La2Pd2GeAs (No. 187)
functional: hybrid DFT (HSE06)
ΔH_f: -1.30 eV/atom

HgBiP (No. 160)
functional: DFT (PBEsol)
elastic stiffness coefficient c44: 8.92 GPa
Poisson's ratio from the Hill-averaged bulk and shear moduli: 0.325
isotropic aggregate V_P: 2.108 km/s
polycrystalline shear wave velocity: 1.073 km/s
Debye temperature Θ_D from the average sound velocity: 120.6 K

TiNbTa4 (No. 216), on the lattice of TiNbCr4
functional: hybrid DFT (HSE06)
remark: without LO-TO splitting
highest phonon wavenumber at q = 0 (without LO–TO splitting): 448 cm⁻¹

K3AuSeS (No. 161)
functional: TPSSh
calculated direct band gap: 3.324 eV

Mg3ZnO4 (Pmmm)
functional: DFT (PBEsol)
V/N: 9.4 Å^3/atom

PbO (No. 194)
functional: DFT (PBEsol)
remark: without LO-TO splitting
highest phonon wavenumber at q = 0 (without LO–TO splitting): 357 cm⁻¹

ordered Hg0.2Zn0.8S0.6Te0.4 (No. 44)
functional: DFT (PBEsol)
V/N: 23.6 Å^3/atom

B2PAs (Pmc21), +2.4% biaxial strain in the (001) plane
functional: hybrid DFT (HSE06)
V/N: 13.1 Å^3/atom

Ta3Al5 (No. 65)
functional: DFT (LDA)
electronic density of states near the Fermi level (within about 0.2 eV): 0.475 states/eV per atom

Li2Nb2Se3O (P3m1)
functional: MACE-MPA-0 (machine-learned potential)
V/N: 16.5 Å^3/atom

Sc2Pd2HgAu (No. 38)
functional: PET-MAD-S 1.6 (machine-learned potential)
ΔH_f: -0.80 eV/atom

ZrNbN2 (No. 59)
functional: DFT (r2SCAN)
V/N: 11.4 Å^3/atom